| Formula | Space group | Theory | Volume per atom [Å^3/atom] |
|---|---|---|---|
| Mo₂Al₂Cu | I4mm, no. 107 | DFT-PBE | 15 |